Calculated properties

Q: What does PBE give for Mn2Ta (Fd-3m) (spin-unpolarized)?
A: The shear modulus μ is 88 GPa and the modulus of elasticity in tension is 238 GPa.